Simulation summary

Compound  Space group  Functional  Result
Nb5Ru6Ge  Immm  r²SCAN  Nb 4d orbital occupancy per atom 4.0; barycentre of the filled part of the Nb 4d band referenced to the Fermi energy -2.89 eV; Ru 4d orbital occupancy per atom 7.3; barycentre of the filled part of the Ru 4d band referenced to the Fermi energy -2.86 eV; Ge 4s orbital occupancy per atom 1.3; barycentre of the filled part of the Ge 4s band referenced to the Fermi energy -9.89 eV
Ba2La4Sb3N2  I4/mmm  r2SCAN+rVV10  average interband dielectric loss factor ε″ over the 800–2500 nm band 3.3
La4SiAsTe2  P2/m  r2SCAN+rVV10  orbital-resolved DOS at E_F for La 5d (eV⁻¹ per La atom) 0.46; orbital-resolved DOS at E_F for La 4f (eV⁻¹ per La atom) 0.057; orbital-resolved DOS at E_F for Si 3p (eV⁻¹ per Si atom) 0.11; orbital-resolved DOS at E_F for As 4s (eV⁻¹ per As atom) 0.001; orbital-resolved DOS at E_F for As 4p (eV⁻¹ per As atom) 0.048; orbital-resolved DOS at E_F for Te 5s (eV⁻¹ per Te atom) 0.001
Sr2FeO3  Immm  r2SCAN+U  11 component of the elastic stiffness tensor in Voigt notation 148 GPa; 12 component of the elastic stiffness tensor in Voigt notation 50.6 GPa; 13 component of the elastic stiffness tensor in Voigt notation 50.4 GPa; 22 component of the elastic stiffness tensor in Voigt notation 207 GPa; 23 component of the elastic stiffness tensor in Voigt notation 101 GPa; 33 component of the elastic stiffness tensor in Voigt notation 210 GPa
Bi2TeS2  R3m  HSE06+SOC  CBM effective mass 0.22 m_e
LaCrTaO6  P-31c  r2SCAN+U shifted to the HSE06 gap  calculated absorption edge offset above E_g 0.42 eV; photon energy hν at the 10 per micron onset of direct absorption 2.77 eV; absorption coefficient at 589 nm from direct transitions 0.00 per μm; ideal solar cell efficiency η (thickness L = 0.5 μm, direct absorption) 7.7 %
Y2ThUAs4  P2/m  r2SCAN+rVV10  magnetic moment 0.00 μ_B/atom
CaReO3  Imm2  r²SCAN  Bader partial charge averaged over Ca sites 1.64 e; Bader partial charge averaged over Re sites 1.81 e; Bader partial charge averaged over O sites -1.15 e
CrFeAs  P-62m  r²SCAN  Re(ε) at 633 nm 6.1; imaginary part of the dielectric constant at a wavelength of 633 nm 17
GdTc3O12  R3c  r²SCAN  average Bader volume of Gd 15.7 Å³; average Bader volume of Tc 11.3 Å³; average Bader volume of O 19.0 Å³
ErCu4Au  F-43m  r²SCAN  Bader partial charge averaged over Er sites 1.63 e; Bader partial charge averaged over Cu sites -0.19 e; Bader partial charge averaged over Au sites -0.86 e
FeNi4Pt  Cmmm  r²SCAN  absorptive part of the interband relative permittivity at 3 eV 15; absorptive part of the interband relative permittivity at 5 eV 5.4